Simulation summary

compound	symmetry	system	method	remark	result
monoclinic hafnia	-	Sc-Y pair (Sc_Hf–Y_Hf)	HSE06	the host may rearrange around Sc_Hf–Y_Hf(+2); shallow levels aren't counted	max. stable charge state 2 e
GaN (gallium nitride)	-	Be-vacancy pair (Be_Ga–Vac_Ga)	HSE06	Be_Ga–v_Ga(+2) can rearrange into a lower defect; the host may rearrange around Be_Ga–v_Ga(+2); Be_Ga–v_Ga can rearrange into a lower defect; shallow levels aren't counted	max. stable charge state 2 e
4H-silicon carbide	P6₃mc, No. 186	As-S pair (As_Si–S_C)	HSE06	shallow levels aren't counted	max. stable charge state 3 e; most negative thermodynamically stable charge state 1 e